Computed values

Calculations on substitutional Zn on the Co site (Zn_Co) (next to 9 Co and 3 Rh) in AgCo2Rh in P3m1, #156 (on 1 of 18 sublattice sites) with DFT-PBEsol yield a substitution energy E_sub of -0.07 eV.
With DFT-r2SCAN, we obtain for substitutional N on the P site (N_P) in Ba4P2S in I4_1/amd, #141 (on 1 of 8 sublattice sites) a substitution energy E_sub of 1.97 eV.
With PET-MAD-S 1.6 (machine-learned potential), we obtain for substitutional P on the Se site (P_Se) (4-fold site) in Chevrel-phase BiMo6Se8 (on 1 of 16 sublattice sites) a substitution energy E_sub of 0.34 eV.
With WC, we obtain for Ta substituting for Cd in Cu2CdSiS4 in Pmn21 (1 in 4) (remark: doubtful: it includes the strain energy of another functional's geometry) a substitution energy E_sub of 2.45 eV.